A neutral Si antisite on the Pt site (SiPt) in orthorhombic platinum silicide [Pnma, no. 62] (32-atom cell, Pt-rich) was studied in PET-MAD-S 1.6 (machine-learned potential), where its defect formation energy equals 4.26 eV.